PBEsol + Landauer transport run on Mo (bcc)–NbSi2 (C40) heterojunction with (110)/(0001) interface planes, stack order bottom → top, 11:4 coincidence-lattice match, strained by at most 2.4%, twist angle 11° between consecutive crystals' close-packed rows (remark: the same calculation in r2SCAN missed its lab check on sharp joins of pure metals; an idealized interface) finished: resistance-area product = 2.13 fΩ m², mean probability of electron backscattering into the lower Mo for incidence from that side = 78.6 %, mean interface reflection probability for electrons from the upper NbSi2 = 29.9 %, Landauer conductance per unit cross-sectional area = 0.2542 ×10¹⁵ S/m²